Calculated properties

- rock-salt YBi: r²SCAN+rVV10, Reuss's bound at 300 K r2SCAN Reuss-averaged bulk modulus at 300 K 58.1 GPa
- tetragonal Ba$_{3}$In$_{2}$O$_{6}$ (No. 139): r²SCAN+rVV10, Reuss's bound at 300 K r2SCAN Reuss-averaged bulk modulus at 300 K 98.4 GPa